HSE06 on r2SCAN geometries predicts that the interstitial-type Frank partial dislocation in cubic BAs in F-43m, No. 216 (Burgers vector 1/3⟨111⟩, line along ⟨110⟩, fault plane (111), core structure: 5/7 ring, with every atom fourfold, dipole array with cores 17 Å apart) (remark: not checked against measurements; the cell has little or no gap, so it may not be converged; an electronic state is unsure) has an average line energy of the As- and B-terminated dislocation cores, sum of core, elastic strain and fault terms of 2.006 eV/Å.
HSE06 on r2SCAN geometries gives the 30° 1/3⟨1-100⟩ partial dislocation on the basal plane in hexagonal AlN in P6$_3$mc, No. 186 (Burgers vector 1/3⟨1-100⟩, line along ⟨11-20⟩, glide plane (0001), core structure: shuffle set, without the glide set's core column, dipole array with cores 14 Å apart) (remark: not checked against measurements) an average line energy of the Al- and N-terminated dislocation cores, sum of core, elastic strain and fault terms of 1.767 eV/Å.
HSE06 on r2SCAN geometries gives the edge-type threading dislocation in hexagonal InN in P6$_3$mc, No. 186 (Burgers vector 1/3⟨11-20⟩, line along [0001], glide plane (1-100), core structure: 5/7 ring, dipole array with cores 19 Å apart) (remark: not checked against measurements; the cell has little or no gap, so it may not be converged; an electronic state is unsure) an E/L (core + elastic) of 1.665 eV/Å.
HSE06 on r2SCAN geometries gives the mixed threading dislocation in hexagonal ZnO in P6$_3$mc, No. 186 (1/3⟨11-23⟩ dislocation on (1-100), line parallel to [0001], energetically preferred core among those found, dipole separation 17 Å) (remark: not checked against measurements; the lowest core is split in two, so its energy depends on the cell) a dislocation line energy (core + elastic), average of two unlike cores of 1.783 eV/Å.
RPBE on PBEsol geometries gives the 1/2⟨111⟩ dislocation of edge character in cubic W in Im-3m, No. 229 (dislocation with b = 1/2⟨111⟩ lying along ⟨112⟩ in the (110) slip plane, periodic dipole model, 24 Å between cores) (remark: not checked against measurements) an E/L (core + elastic) of 2.039 eV/Å.
LAK on r2SCAN geometries predicts that the intrinsic Frank partial in cubic InAs in F-43m, No. 216 (1/3⟨111⟩ partial dislocation, line along ⟨110⟩, fault in the (111) plane, core configuration of lowest energy found, periodic dipoles with 16 Å between cores) (remark: not checked against measurements; the cell has little or no gap, so it may not be converged; a split core, whose energy depends on the cell) has an average line energy of the As- and In-terminated dislocation cores, sum of core, elastic strain and fault terms of 0.748 eV/Å.
dielectric-dependent r2SCAN hybrid on r2SCAN geometries gives the intrinsic Frank partial in cubic GaSb in F-43m, No. 216 (1/3⟨111⟩ partial dislocation, line along ⟨110⟩, fault in the (111) plane, core configuration of lowest energy found, periodic dipoles with 18 Å between cores) (remark: not checked against measurements; a split core, whose energy depends on the cell) an average line energy of the Ga- and Sb-terminated dislocation cores, sum of core, elastic strain and fault terms of 0.718 eV/Å.
HSE06 on r2SCAN geometries predicts that the Shockley partial of 90° character in cubic SiC in F-43m, No. 216 (Burgers vector 1/6⟨112⟩, line along ⟨110⟩, glide plane (111), core structure: glide set, with the double-period reconstruction, dipole array with cores 15 Å apart) (remark: not checked against measurements) has an average line energy of the C- and Si-terminated dislocation cores, sum of core, elastic strain and fault terms of 1.314 eV/Å.